{"formula": "3C-SiC", "case": "H interstitial defect, net spin 1 μB at charge 0 and 0 μB at charge -1, in a metastable form at charge 0", "xc": "HSE06 hybrid DFT", "remark": "one charge is never the lowest (negative U); such values missed their lab check", "relaxation energy in charge state 0, from the equilibrium geometry of charge state -1 [eV]": 0.51, "HR factor, q = 0, starting at the q = -1 geometry": 7.4, "effective phonon energy ħΩ in charge state 0, along the 0/-1 configuration coordinate [meV]": 65, "relaxation energy in charge state -1, from the equilibrium geometry of charge state 0 [eV]": 0.50, "HR factor, q = -1, starting at the q = 0 geometry": 7.0, "effective phonon energy ħΩ in charge state -1, along the 0/-1 configuration coordinate [meV]": 65}